Calculated properties

According to PBEsol, Zn at the [1-10] Σ19 (116) symmetric tilt grain boundary in bcc Mo (one segregated atom for every 0.61 nm² of boundary) (remark: the same calculation in r2SCAN missed its lab check) has an impurity segregation energy from substitutional solution in bulk molybdenum, energetically most favourable site (negative if bound) of -0.96 eV.